amorphous InGaZnO4, O atom (bonded to 1 In and 2 Ga; 3.19 Å from the defect) at interstitial H (charge -1; as H on metal; nearest metals In at 1.8 Å, In at 2.0 Å, Ga at 3.0 Å, Ga at 3.0 Å and In at 3.1 Å)
functional: HSE06 on r2SCAN geometries
remark: such values missed their lab check; a learned potential made the glass; usually not the lowest form at this charge; includes a lasting rearrangement of the glass
¹⁷O C_Q: 5.52 MHz